Within AM05, Ga2AlP2As (space group Imm2) (remark: doubtful: it includes the strain energy of another functional's geometry) is found to have a formation enthalpy of -0.41 eV/atom.